Computed values

1. tetragonal GaNi15Mn4 (space group P4/mmm): DFT-r2SCAN density 8.71 g/cm³, energy above competing phases 1 meV/atom, cohesive energy 4.49 eV/atom, states at Fermi level 0.46 per eV per atom